Simulation summary

When VNiO₄ (#8) is calculated with r2SCAN+U, the effective valence band density of states (300 K) is 1.6e+20 cm⁻³, the energy separation to the next valence band of the same spin is 0.18 eV and the absolute energy difference between the majority- and minority-spin VBMs is 0.08 eV.

We ran DFT (r2SCAN) on LiAc2PdO6 (P21/c) and found that its Pd 4d PDOS at E_F (states/eV/Pd atom) is 1.70, its Ac 6d PDOS at E_F (states/eV/Ac atom) is 0.11, its Ac 5f PDOS at E_F (states/eV/Ac atom) is 0.060 and its O 2p PDOS at E_F (states/eV/O atom) is 0.69.

We ran hybrid DFT (HSE06) on ordered Cs₀.₄Na₀.₆H (#12) and found that its calculated min. direct gap is 4.16 eV and its calculated band gap with SOC is 4.16 eV.

When Bi₂AlNaCs₂ (#72) is calculated with r2SCAN+rVV10, the average net Bader charge per Cs atom is 0.67 e, the average net Bader charge per Na atom is 0.78 e, the average net Bader charge per Al atom is 1.29 e and the average net Bader charge per Bi atom is -1.71 e.

When RbRuN₆H₁₈Cl₄O₈ (#148) is calculated with r2SCAN+rVV10, the net spin moment is 0.03 μB per atom.

When Mg3Co2In7 (C2/c) is calculated with DFT (r2SCAN), the minimum Co–In interatomic distance is 2.58 angstrom and the minimum Mg–Co interatomic distance is 2.77 angstrom.

We ran DFT (r2SCAN) on Nb3Mo2Au (P4/mmm) and found that its DOS at E_F is 0.93 per eV per atom.

When Sn₂PtRhMg₄ (#187) is calculated with DFT (r2SCAN), the calculated band gap with SOC is 0.00 eV.

We ran DFT (r2SCAN) on RuNiMo₂ (#123) and found that its shortest Mo–Mo distance is 2.68 angstrom and its minimum Ni–Ru interatomic distance is 2.68 angstrom.

When CoAg₅F₈ (#82) is calculated with r2SCAN+U, the zz component of the Co electric-field-gradient tensor in its principal axis system is 9.66 ×10²¹ V/m², the Co-site field-gradient asymmetry parameter is 0.00, the absolute value of eQV_zz/h at the cobalt nucleus is 98.1 MHz and the highest Co NQR frequency is 21.0 MHz.

We ran r2SCAN shifted to the HSE06 gap on KRb₂F₃ (#71) and found that its static index of refraction (electronic only) is 1.42, its electronic dielectric constant is 2.02, its n at 589 nm is 1.43, its optical birefringence (λ → ∞) is 0.001, its Δn(589 nm) is 0.001 and its V-number is 95.

When AuFeO₄ (#109) is calculated with r2SCAN+U, the stiffness matrix element C11 is 384 GPa, the stiffness matrix element C12 is 44.2 GPa, the stiffness matrix element C13 is 154 GPa, the stiffness matrix element C33 is 399 GPa, the stiffness matrix element C44 is 96.1 GPa and the stiffness matrix element C66 is 22.4 GPa.